## scandium vanadium oxide Sc2V7O10 [P-1]
r²SCAN+U results
D_calc: 5.00 g/cm^3

## Li2Ni4Al3Sn [R3m]
r2SCAN results
D_calc: 5.90 g/cm^3
energy above the convex hull of competing phases: 88 meV atom⁻¹
E_coh per atom: 4.05 eV atom⁻¹
DOS at the Fermi level: 0.42 per eV per atom

## K2PdBr4 [C2/m]
r²SCAN+rVV10 results
D_calc: 3.74 g/cm^3
energy above the convex hull of competing phases: 33 meV atom⁻¹
E_coh per atom: 3.03 eV atom⁻¹
experimental value: K2PdBr4 (P4/mmm): density = 3.559 g/cm³

## zirconium oxide Zr2O [P-3m1]
PBEsol results
D_calc: 6.99 g/cm^3
DOS at the Fermi level: 0.33 per eV per atom

## MnHfF6 [R-3]
r²SCAN+U results
D_calc: 4.45 g/cm^3
energy above the convex hull of competing phases: -2 meV atom⁻¹
experimental value: MnHfF6 (Fm-3m): density = 4.25 g/cm³ (X-ray density, X-ray powder diffraction)

## AgAsO3 [R-3]
r2SCAN results
D_calc: 6.43 g/cm^3
energy above the convex hull of competing phases: -19 meV atom⁻¹
E_coh per atom: 3.84 eV atom⁻¹

## lithium lanthanum phosphide Li3LaP2 [P-3m1]
r2SCAN results
D_calc: 3.43 g/cm^3
energy above the convex hull of competing phases: -17 meV atom⁻¹
E_coh per atom: 3.73 eV atom⁻¹

## strontium nickel cobalt oxide Sr4NiCo2O9 [Cm]
r2SCAN results
D_calc: 5.52 g/cm^3
energy above the convex hull of competing phases: 27 meV atom⁻¹
E_coh per atom: 5.10 eV atom⁻¹